## Ga12P10Se2S (Cm)
hybrid DFT (HSE06) results
net moment: 0.00 μB per atom

## ErRhO3 (Pnma, No. 62)
DFT (r2SCAN) results
remark: 4f moments left out
net moment: 0.00 μB per atom

## Ba3Ir4Si4 (I-43m, No. 217)
DFT-PBEsol results
net moment: 0.00 μB per atom

## Ti4CdInC2 (P-6m2)
DFT (r2SCAN) results
net moment: 0.00 μB per atom

## MnAlSi (Fdd2, No. 43)
DFT (r2SCAN) results
net moment: 0.00 μB per atom

## SnTaSeS (P3m1, No. 156)
DFT (r2SCAN) results
net moment: 0.00 μB per atom

## K2CoTlH6 (Fm-3m, No. 225)
DFT-PBE results
net moment: 0.00 μB per atom

## Li3CoF5 (P-1, No. 2)
r2SCAN+U results
remark: the magnetic order is undecided
net moment: 0.33 μB per atom

## CdTi2Si2N5 (R-3m, No. 166)
r2SCAN+rVV10 results
net moment: 0.00 μB per atom

## Cd3AsBr3 (Pm)
r2SCAN+rVV10 results
net moment: 0.00 μB per atom

## PbI2 (Pnma, No. 62)
r2SCAN+rVV10 results
net moment: 0.00 μB per atom

## CsLuO2 (P63mc)
DFT (r2SCAN) results
net moment: 0.00 μB per atom

## LiBCl4 (P-42c)
r2SCAN+rVV10 results
net moment: 0.00 μB per atom

## Li5Ge2 (R-3m, No. 166)
DFT (r2SCAN) results
net moment: 0.00 μB per atom

## Mg2Al2Se4S (P-3m1, No. 164)
rev-vdW-DF2 results
net moment: 0.00 μB per atom

## RbIrPbH6 (P63mc, No. 186)
DFT (r2SCAN) results
net moment: 0.00 μB per atom